DFT results

Crystal, Functional, Remark, Result
gaseous [Pb(OtBu)2]2, PBE0-D3(BJ), -, total dipole moment 1.32 D; HOMO level -6.14 eV; computed HOMO–LUMO gap 5.24 eV; zero-point energy (ZPE) 1314.0 kJ/mol; S° at T = 298 K 829 J/(mol K); calculated harmonic wavenumber of the strongest IR absorption band 1225 cm^-1
gas-phase reaction NHCl2 → NCl2 + H, r2SCAN-D4//PBE0-D3(BJ), not checked against measurements, bond dissociation enthalpy at 298 K 305.6 kJ/mol